Computed values

rev-vdW-DF2 run on (0001) plane of low quartz (α-SiO2) with a silanol number of 9.7 OH/nm² (all geminal), ordered monolayer of the aminosilane C15H35NSi (O-H* + R-SiMe2(NMe2) → O-SiMe2R* + HNMe2, R = undecyl), 2.44 molecules/nm², 2 per cell finished: number of gauche torsions along the tails, N_g = 0 per cell, ⟨N_bonds⟩ (molecule–surface) = 1 per molecule, mean d(Si_mol–O_surf) = 1.71 Å
rev-vdW-DF2 run on bare Ru(0001), ordered monolayer of the carboxylic acid C11H5F17O2 (R-COOH → RCOO* + ½ H2, R = 1H,1H,2H,2H-perfluorodecyl), 2.65 molecules per nm², 1 per cell finished: number of gauche torsions along the tails, N_g = 0 per cell, ⟨N_bonds⟩ (molecule–surface) = 2 per molecule, mean d(O_mol–Ru_surf) = 2.09 Å
rev-vdW-DF2 run on unmodified HfO2(-111) in the monoclinic phase, ordered monolayer of the thiol C10H5F17S (R-SH → RS* + H*, R = 1H,1H,2H,2H-perfluorodecyl, H* on a surface anion), 2.29 molecules/nm², 1 per cell finished: number of gauche torsions along the tails, N_g = 0 per cell, ⟨N_bonds⟩ (molecule–surface) = 2 per molecule, mean d(S_mol–Hf_surf) = 2.74 Å
rev-vdW-DF2 run on adsorbate-free Cu(111) surface, ordered monolayer of the thiol C12H23F3S (R-SH → RS* + ½ H2, R = 12,12,12-trifluorododecyl), 3.64 molecules/nm², 1 per cell (remark: without the metal adatoms that real thiolates bind) finished: number of gauche torsions along the tails, N_g = 0 per cell, ⟨N_bonds⟩ (molecule–surface) = 2 per molecule, mean d(S_mol–Cu_surf) = 2.29 Å
rev-vdW-DF2 run on adsorbate-free Mo(110) surface, ordered monolayer of the alcohol C12H26O (R-OH → RO* + ½ H2, R = dodecyl), 4.09 molecules/nm², 2 per cell finished: number of gauche torsions along the tails, N_g = 0 per cell, ⟨N_bonds⟩ (molecule–surface) = 3 per molecule, mean d(O_mol–Mo_surf) = 2.21 Å
rev-vdW-DF2 run on bare Cu2O(111), ordered monolayer of the phosphonic acid C11H25O4P (R-PO(OH)2 → RPO3H* + H*, R = 11-hydroxyundecyl, H* on a surface anion), 3.23 molecules per nm², 1 per cell (remark: a non-stoichiometric surface may be more stable; includes a rearrangement of the surface) finished: number of gauche torsions along the tails, N_g = 0 per cell, ⟨N_bonds⟩ (molecule–surface) = 1 per molecule, adsorbate–surface O–Cu bond length = 1.85 Å
rev-vdW-DF2 run on hydroxylated α-Al2O3(0001), with 15.3 bridging OH per nm², ordered monolayer of the silanetriol C12H25F3O3Si (O-H* + R-Si(OH)3 → O-Si(OH)2R* + H2O, R = 12,12,12-trifluorododecyl), 3.41 molecules per nm², 2 per cell (remark: the silanes aren't cross-linked) finished: number of gauche torsions along the tails, N_g = 0 per cell, ⟨N_bonds⟩ (molecule–surface) = 1 per molecule, mean d(Si_mol–O_surf) = 1.68 Å
rev-vdW-DF2 run on bare rutile TiO2(110), ordered monolayer of the phosphonic acid C8H19O3P (R-PO(OH)2 → RPO3H* + H*, R = octyl, H* on a surface anion), 5.23 molecules/nm², 2 per cell (remark: sensitive to the slab's thickness; not every molecule is bonded to the surface; protons moved, so the layer isn't quite the equation's product) finished: number of gauche torsions along the tails, N_g = 0 per cell, ⟨N_bonds⟩ (molecule–surface) = 1 per molecule, mean d(O_mol–Ti_surf) = 2.04 Å